DFT results

When recoil-free γ-ray resonance absorption by neptunium-237 in Cl6Cs2LiNp (Fm-3m) is calculated with r²SCAN, the Np Mössbauer shift δ (w.r.t. NpAl2) is 29 mm/s.
We ran r²SCAN on recoil-free γ-ray resonance absorption by neptunium-237 in Ba2LiNpO6 (C2/m) and found that its Np Mössbauer shift δ (w.r.t. NpAl2) is -85 mm/s, its Mössbauer quadrupole coupling of neptunium is -2.99 mm/s, its principal EFG component V_zz at the Np site is -1.53 ×10²¹ V/m² and its Np quadrupolar asymmetry parameter η_Q is 0.81.